DFT results

compound; symmetry; case; functional; theoretical electronic band gap [eV]
Hf2MoSiC4; P3m1; P3m1 order with 40% unlike pairs; PBEsol; 0.00
ScSb3Se6; R-3m, rhombohedral; -; HSE06; 0.36